4H-SiC in P63mc, F on C's site next to a vacancy of C, on the quasi-cubic site of C and the quasi-cubic site of C, net spin 0 μB at charge +3 and 1 μB at charge +2, in a metastable form at charge +3; r²SCAN + one-dimensional multiphonon theory with HSE06 coupling (remark: the repulsion is overstated; such values missed their lab check badly, and real capture can be far faster); direct NMP hole capture cross section, 300 K, charge state +2: 7.2e-20 cm²
α-Al2O3, Na dopant on an Al site (NaAl), total magnetic moment 2 μB for q = 0 and 1 μB for q = -1; DD-r²SCAN + one-dimensional multiphonon theory with HSE06 coupling (remark: from an extrapolated curve; near or past the s-wave limit, so it only shows fast capture; such values missed their lab check badly, and real capture can be far faster); direct NMP hole capture cross section, 300 K, charge state -1: 2e-14 cm²
Si-I, In-Ni pair (In_Si–Ni_i), total magnetic moment 0 μB for q = +1 and 1 μB for q = 0; DD-r²SCAN + one-dimensional multiphonon theory with HSE06 coupling (remark: such values missed their lab check badly, and real capture can be far faster); direct NMP hole capture cross section, 300 K, charge state 0: 1.1e-14 cm²
monoclinic HfO2 in P2_1/c, Y-H pair (Y_Hf–H_i), spin-polarized, total moment 1 μB at charge state -1 and 0 μB at charge state -2, not the lowest-energy structure but a metastable one at charge state -1; HSE06 + one-dimensional multiphonon theory (remark: one charge is never the lowest (negative U); the pair isn't bound at some charges; the host also self-traps holes; from an extrapolated curve; other routes probably dominate; depends on where the coupling is taken; such values missed their lab check badly, and real capture can be far faster); direct NMP hole capture cross section, 300 K, charge state -2: 3.2e-16 cm²; direct NMP hole capture cross section, 150 K, charge state -2: 1.9e-16 cm²; direct NMP hole capture cross section, 450 K, charge state -2: 7.7e-16 cm²; hole capture coefficient C_p at 300 K by direct multiphonon capture, initial charge state -2: 2.1e-09 cm³/s; activation energy of the hole capture cross section near 300 K for charge state -2: 0.04 eV
α-GaN, Al-vacancy pair (AlGa–VGa), total magnetic moment 2 μB for q = -1 and 1 μB for q = -2; DD-r²SCAN + one-dimensional multiphonon theory with HSE06 coupling (remark: from an extrapolated curve; such values missed their lab check badly, and real capture can be far faster); σ_n (direct multiphonon, 300 K, q = -1): 5.4e-22 cm²